Simulation summary

Crystal  Method  Remark  Result
Tl(0001)/Al₂O₃(0001) (corundum type) interface  r2SCAN+rVV10  -  spacing 2.46 Å
stack with a mixed oxide of magnesium (75%) and scandium (25%) between amorphous SiO₂ and amorphous HfO₂  r2SCAN  a learned potential made the glass  threshold shift -0.385 V; added thickness 1.62 Å; energy per cation from its crystalline oxide 0.106 eV